Computed values

compound	symmetry	case	theory	result
Ag3Tl2BiO6	C2/m	+0.8% (100) biaxial strain	DFT-HSE06	longest center-to-vertex distance in the Tl coordination polyhedron 2.294 Å; (100) out-of-plane strain -1.050 %
ordered LiTlS0.5Te1.5	C2	+0.5% (001) biaxial strain	DFT-HSE06	longest center-to-vertex distance in the Tl coordination polyhedron 2.854 Å; (001) out-of-plane strain -0.497 %
Li2ScTlS2Se2	P1	under uniaxial strain of -1.5% in the [010] direction	DFT-HSE06	longest center-to-vertex distance in the Tl coordination polyhedron 2.640 Å; mean transverse strain ε_trans 0.590 %
Tl2HSBr	P21/m	under uniaxial strain of +1% in the [100] direction	DFT-r2SCAN	longest center-to-vertex distance in the Tl coordination polyhedron 3.706 Å
KTlTeSe4	Cm	+0.8% (001) biaxial strain	DFT-r2SCAN	longest center-to-vertex distance in the Tl coordination polyhedron 3.910 Å; (001) out-of-plane strain -0.616 %
KTlSeS	Ima2	under uniaxial strain of +1.5% in the [010] direction	DFT-r2SCAN	longest center-to-vertex distance in the Tl coordination polyhedron 2.688 Å; mean transverse strain ε_trans -0.255 %
ordered FrTlI1.5Br0.5	Pm	under uniaxial strain of +2% in the [001] direction	DFT-HSE06	longest center-to-vertex distance in the Tl coordination polyhedron 3.675 Å
Na2LiTlI4	Cmmm	+1% (010) biaxial strain	DFT-r2SCAN	longest center-to-vertex distance in the Tl coordination polyhedron 3.481 Å; (010) out-of-plane strain -0.579 %